First-principles data

Task: estimate the r²SCAN+rVV10 result for Br substituting for I in TlI in Cmcm (1 in 12).
Answer: lattice parameter along the a axis 4.576 Å, b-axis length 12.81 Å, unit-cell edge length c 5.152 Å, mean dopant-site bond length (CN = 7) 3.477 Å and ΔV/V (per-atom volumes) -1.138 %